First-principles data

Q: What does r2SCAN give for O impurity at the Σ9 (114)[1-10] symmetric tilt grain boundary in body-centered cubic Mo (one impurity atom per 0.84 nm²) (remark: only its sign was checked against measurements)?
A: The Rice-Wang strengthening energy per solute atom (positive = strengthening, negative = embrittling), solute in its most stable site on either fracture surface is -1.75 eV and the ΔW_sep (solute at its lowest-energy fracture-surface site) is -0.33 J/m².

Task: estimate the r2SCAN with HSE06 band edges result for Al-site Ta in α-aluminum fluoride (#167) (each chemical potential set to the energy per atom of the pure element) (remark: not checked against measurements).
Answer: formation energy ΔEf with the Fermi level at the center of the bandgap 3.69 eV and most stable charge state with the Fermi level at midgap 1 e

Q: What does HSE06 on r2SCAN geometries give for 1/2[1-10](110) slip in calcium fluoride (#225) (d = 1.92 Å between the atomic planes on either side of the cut) (remark: not checked against measurements)?
A: The unstable SFE with out-of-plane relaxation only is 1320 mJ/m².

Task: estimate the PBE0-D3(BJ)//ωB97X-D3(BJ) result for dissociative electron attachment to gas-phase WCl₃Br₂ yielding Br⁻ and WCl₃Br (remark: not checked against measurements).
Answer: thermochemical reaction threshold ΔE(0 K) -1.12 eV